First-principles data

crystal  symmetry  method  result
Sc₂Mg₃Al₃  P6̄m2  DFT-r2SCAN  spectral extent of optical hyperbolicity 0.00 eV; mean ε2 over 800–2500 nm (interband only, no Drude term) 37
Cr5SiB2  I4/mcm  DFT-r2SCAN  largest sphere-integrated spin magnetic moment 1.62 μB; energy by which the best altermagnetic configuration is favored over the best non-altermagnetic one -19 meV per magnetic atom
Sb₂F₇  P2₁/m  r2SCAN+rVV10  11 component of the elastic stiffness tensor in Voigt notation 41.1 GPa; 12 component of the elastic stiffness tensor in Voigt notation 8.9 GPa; 13 component of the elastic stiffness tensor in Voigt notation 13.8 GPa; 22 component of the elastic stiffness tensor in Voigt notation 63.7 GPa; 23 component of the elastic stiffness tensor in Voigt notation 16.6 GPa; 33 component of the elastic stiffness tensor in Voigt notation 60.0 GPa
Hf2SbTe2  P21/m  r2SCAN+rVV10  σ_abs/V for a small spherical nanoparticle in water at λ = 400–700 nm 15 μm²/μm³; σ_abs/V for a small spherical nanoparticle in water at λ = 700–1350 nm 7.9 μm²/μm³
La2Ir3Al9  Cmcm  DFT-r2SCAN  mean Bader basin volume V_Bader of La 20.9 Å^3; mean Bader basin volume V_Bader of Ir 37.5 Å^3; mean Bader basin volume V_Bader of Al 10.0 Å^3
Li4As2O7  P-1  r2SCAN + spin-orbit coupling  SOC-induced valence-band spin splitting 0.00 meV; k-linear spin-splitting coefficient of the valence band 0.00 eV Å; conduction-band spin splitting 0.00 meV; conduction-band spin-splitting coefficient α 0.00 eV Å
Tl₃ReClF₆  P4/mbm  DFT-HSE06  theoretical VBM–CBM gap 3.52 eV
Ba₂ZrTiS₆  R3̄m  r2SCAN + spin-orbit coupling  r2SCAN gap with SOC 0.16 eV
YAgAu6  C2/m  DFT-r2SCAN  electronic density of states at the Fermi level N(EF) 0.34 per eV per atom
Na5LiBr6  C2/m  r2SCAN+rVV10  energy separation ΔE to the next valence band 0.00 eV
Ba₂YV₃O₁₁  P2₁/c  DFT-r2SCAN  average electron effective mass 6.60 m_e
C3H7CdCl2NO2  Pna21  r2SCAN+rVV10 shifted to the HSE06 gap  energy at which direct absorption first reaches 1 per micrometre 6.15 eV; theoretical absorption onset relative to the band gap 0.34 eV; energy at which direct absorption first reaches 10 per micrometre 6.40 eV; α_direct at λ = 589 nm 0.00 per μm; theoretical maximum power conversion efficiency of a 0.5 μm thick solar cell from direct absorption 0.0 %
NaClF₂  P6₃/mmc  DFT-r2SCAN  nearest-neighbour bond length d(Cl–F) 1.88 Å; nearest-neighbour bond length d(Na–F) 2.34 Å
Y₂Pt₉Bi  P4/mmm  DFT-r2SCAN  Vzz(Y) 0.36 ×10²¹ V/m²; EFG asymmetry parameter η at the Y site 0.00; Vzz(Bi) 5.50 ×10²¹ V/m²; EFG asymmetry parameter η at the Bi site 0.00; Bi quadrupolar coupling constant CQ (absolute value) 56.1 MHz; highest ν_NQR(Bi) 9.36 MHz
Cr₂MnIrN  Pmm2  DFT-r2SCAN  average volume per atom 12.0 Å^3/atom
SrAu₄Zn  C2/m  DFT-r2SCAN  Drude plasma energy ħΩ_p 4.29 eV; r.m.s. Fermi speed 6.72 ×10⁵ m/s; resistivity–mean free path product (ρλ) 19.2 ×10⁻¹⁶ Ω m²; ωp,min 4.02 eV; ħω_p (max) 4.63 eV; ρλ along the most favorable axis 17.0 ×10⁻¹⁶ Ω m²